{"compound": "HfZrGe2O8", "space_group": "C222", "system": "on the lattice of HfZrTi2O8", "method": "PBE", "calculated energy gap [eV]": 2.60}
{"compound": "trigonal Nb4CN3", "space_group": "P-3m1", "system": "-2.4% (11-20) biaxial strain", "method": "PBE", "calculated energy gap [eV]": 0.00}
{"compound": "tetragonal GeSn5N8", "space_group": "I-4", "method": "r2SCAN", "calculated energy gap [eV]": 0.89}
{"compound": "trigonal SrCd2Sb2", "space_group": "P-3m1", "method": "PBEsol", "calculated energy gap [eV]": 0.00}
{"compound": "trigonal HfZrTiN3", "space_group": "P3m1", "method": "RPBE", "calculated energy gap [eV]": 0.00}
{"compound": "fluorite MgF2", "space_group": "Fm-3m", "method": "GW (G0W0 from PBE)", "calculated energy gap [eV]": 10.04, "lab value": "MgF2 (P42/mnm): optical gap 11.8 eV (single crystal, approximate one-photon absorption edge)"}
{"compound": "ε-Cu3Sn", "space_group": "Pmmn", "system": "+3.6% (001) biaxial strain", "method": "PW91", "calculated energy gap [eV]": 0.00, "lab value": "unstrained Cu3Sn (phase not stated): band gap 0 eV (a metal, no gap)"}
{"compound": "monoclinic NaHS (sodium hydrosulfide)", "space_group": "P2_1/m", "system": "+5.4% [001]/[010] shear strain", "method": "HSE06", "calculated energy gap [eV]": 4.40}
{"compound": "trigonal InAlSb2", "space_group": "P3m1", "method": "PBE0", "calculated energy gap [eV]": 1.59}
{"compound": "trigonal InGa3Se4", "space_group": "P3m1", "method": "HSE06", "calculated energy gap [eV]": 1.44}
{"compound": "Ta2Se5", "space_group": "Cmmm", "system": "at 2 GPa", "method": "LAK", "calculated energy gap [eV]": 0.00}
{"compound": "monoclinic Ti2PtAl5", "space_group": "P2", "method": "PBEsol", "calculated energy gap [eV]": 0.00}